DFT results

PBE+U predicts that Eu2Zn11Ga6 intermetallic (space group R-3m, no. 166) has a volume of 18.0 Å³ per atom. r2SCAN+D3(BJ) gives Ga2CS (space group R3m, no. 160) (+1% uniaxial strain along [0001]) a volume of 16.2 Å³ per atom.